Within PBEsol on r²SCAN+rVV10 geometries, a slab of Pca2_1 Hf0.5Zr0.5O2(111) in contact on both sides with the (111) surface of short-circuited platinum electrodes (6 cation planes thick, ordered alloy, fcc Pt strained to fit the film, abrupt single-domain model, polarization counted from cubic fluorite, with 1/2 O removed for each outermost cation at its top interface, polarized away from the top interface) (remark: the same calculation in HSE06 missed its lab check) is found to have an electron barrier (interface that the polarization points away from) of 1.83 eV, an electron barrier (interface that the polarization points toward) of 2.04 eV, a hole barrier (interface that the polarization points away from) of 2.20 eV and a hole barrier (interface that the polarization points toward) of 1.99 eV. Within HSE06 band edges on the r²SCAN+rVV10 line-up, (0001)-oriented wurtzite-type Zn0.67Mg0.33O between Ti(0001) electrodes at zero bias (8-cation-layer film, minority cations ordered in zigzag chains, hcp-Ti electrodes strained to the film lattice, monodomain) (remark: this method missed its lab check; an electrode reconstructed; an interface reacted; a band edge is near the Fermi level in r2SCAN+rVV10, so carriers may spill into the film) is found to have an electron barrier (interface that the polarization points away from) of -0.10 eV, an electron barrier (interface that the polarization points toward) of 0.16 eV, a hole barrier (interface that the polarization points away from) of 3.55 eV and a hole barrier (interface that the polarization points toward) of 3.29 eV. a wurtzite-type Al0.67Sc0.33N(0001) capacitor with Ti-terminated TiN(111) electrodes at zero bias (8 cation monolayers, minority cation in zigzag chains, rock-salt TiN adapted to the film's in-plane lattice, sharp single-domain model, top contact with its interfacial metal plane replaced by Mo, polarization pointing from the top interface toward the bottom) was studied in TASK on r²SCAN+rVV10 geometries (remark: the same calculation in HSE06 missed its lab check; the electrode is strained by up to 5.6%; an electrode reconstructed), where its electron barrier (interface that the polarization points away from) equals 1.19 eV, its electron barrier (interface that the polarization points toward) equals 2.06 eV, its hole barrier (interface that the polarization points away from) equals 2.82 eV and its hole barrier (interface that the polarization points toward) equals 1.95 eV. a short-circuited Ir(110)/ZrO2(001)/Ir(110) capacitor with a monoclinic (P21/c) film (8 cation planes thick, polar-phase lattice imposed, twofold axis a aligned with the polar phase's long axis, fcc iridium strained to the film, atomically sharp single-domain model) was studied in HSE06 band edges on the r²SCAN+rVV10 line-up (remark: this method missed its lab check), where its electron barrier (mean of both interfaces) equals 1.80 eV and its hole barrier (mean of both interfaces) equals 3.49 eV.